SrPb$_4$Te$_5$ [I4/mmm]
functional: a photodiode's simulation (drift-diffusion, with HSE06's gap and carriers and r²SCAN+rVV10's spectrum)
photodiode cut-off frequency: 35.16 GHz
bandwidth-efficiency product (BEP): 35.16 GHz
saturation photocurrent per unit area: 37184.0 A/cm²
quantum efficiency under 850 nm illumination: 100 %